one Sn atom on free-standing pristine monolayer 1T-HfS2, where it lands
functional: r2SCAN+rVV10
remark: the spin state depends on the k-mesh
local magnetic moment on the Sn atom from Hirshfeld partitioning: 0.04 Bohr magnetons
total magnetisation: 2 Bohr magnetons